Computed values

At the r2SCAN+rVV10 with HSE06 band edges level, Ag2CdSiTeSe3 (space group Cm) shows a p type limit above valence band of 0.05 eV and a n type limit below conduction band of 0.55 eV.
At the r2SCAN with HSE06 band edges level, HoMoB4 (space group Pbam) shows a p type limit above valence band of -1.40 eV and a n type limit below conduction band of -1.09 eV.
At the r2SCAN with HSE06 band edges level, Ca2SnO4 (space group Pbam) shows a p type limit above valence band of 1.24 eV and a n type limit below conduction band of 0.17 eV.
At the r2SCAN+rVV10 with HSE06 band edges level, Ga2AlSb3 (space group I-4m2) shows a p type limit above valence band of -0.71 eV and a n type limit below conduction band of -0.01 eV.
According to r2SCAN+rVV10 with HSE06 band edges, HgCdTe2 (space group P-4m2) has a p type limit above valence band of -0.20 eV and a n type limit below conduction band of -0.31 eV.
According to r2SCAN with HSE06 band edges, Sc6MoO12 (space group R-3) (remark: only lower bounds) has a p type limit above valence band of 2.14 eV and a n type limit below conduction band of 0.32 eV.